Simulation summary

| Crystal | Case | Functional | Remark | Isotropic ²⁹Si hyperfine coupling a [MHz] | Axial ²⁹Si hyperfine coupling b (A∥ = a + 2b) [MHz] |
|---|---|---|---|---|---|
| 4H-SiC | point defect Ir_Si, 4H polytype, charge -2, spin 3/2, on the hexagonal site of Si, about C3v symmetry, nucleus: Si with 4 C at 1.83 to 1.90 Å, 3.07 Å from the atom with the most spin, mean of 6 alike | DD-PBE0 on HSE06 geometries | the isotropic part lacks core polarization | -5.39 | -0.22 |